Simulation summary

initially clean β-Si3N4(10-10) surface with 2 N replaced by 3 O at each of 6.0 sites per nm², reaction 2 N(surface) + 3/2 O2(g) → 3 O(surface) + N2(g), 1.32 nm² slab cell by r2SCAN+rVV10 (remark: not checked against measurements; the slab may be too thin) → cumulative average reaction energy up to this coverage, starting from zero -10.98 eV
N/Al(110) with 17.8 N atoms nm⁻² adsorbed on the originally clean surface, reaction 1/2 N2(g) → N(surface), 0.90 nm² slab cell by rev-vdW-DF2//r2SCAN+rVV10 (remark: r2SCAN+rVV10 missed its lab check; a rebuilt layer, which a real surface needn't reach) → cumulative average reaction energy up to this coverage, starting from zero -2.27 eV, mean differential reaction energy over the coverage step from 13.3 per nm² to this coverage -2.49 eV
H-terminated Si(100)-(2×1), one H per dimer atom, after substituting Cl for 0.8 H per nm², reaction H(surface) + HCl(g) → Cl(surface) + H2(g), 1.18 nm² slab cell by RPBE//r2SCAN+rVV10 (remark: r2SCAN+rVV10 missed its lab check on metals) → cumulative average reaction energy up to this coverage, starting from zero -0.65 eV
initially clean monoclinic HfO2(-111) with 0.8 × 10¹⁴ O atoms per cm² replaced, each by 2 Cl atoms, reaction O(surface) + Cl2(g) → 2 Cl(surface) + 1/2 O2(g), 1.31 nm² slab cell by HSE06//r2SCAN+rVV10 (remark: not checked against measurements) → cumulative average reaction energy up to this coverage, starting from zero -1.37 eV
initially bare Cu(111), after adsorbing 4.6 I per nm², reaction I(g) → I(surface), 0.66 nm² cell by r2SCAN+rVV10 (remark: this method missed its lab check) → cumulative average reaction energy up to this coverage, starting from zero -3.12 eV
initially clean AlN(10-10) with 9.7 adsorbed HCl molecules per nm², reaction HCl(g) → HCl(surface, split or whole), 0.93 nm² slab cell by rev-vdW-DF2//r2SCAN+rVV10 (remark: not checked against measurements; a rebuilt layer, which a real surface needn't reach) → cumulative average reaction energy up to this coverage, starting from zero -2.15 eV, mean differential reaction energy over the coverage step from 6.5 per nm² to this coverage -0.44 eV
fluorinated α-Al2O3(0001), with 15.3 bridging F per nm², after replacing 4.4 O per nm² by 2 F each, reaction O(surface) + F2(g) → 2 F(surface) + 1/2 O2(g), 1.37 nm² cell by r2SCAN+rVV10 (remark: not checked against measurements; a rebuilt layer, which a real surface needn't reach) → cumulative average reaction energy up to this coverage, starting from zero -3.91 eV
initially bare anatase TiO2(101), after replacing 0.9 O per nm² by 2 Cl each, reaction O(surface) + 2 HCl(g) → 2 Cl(surface) + H2O(g), 1.16 nm² cell by RPBE//r2SCAN+rVV10 (remark: not checked against measurements) → cumulative average reaction energy up to this coverage, starting from zero -0.38 eV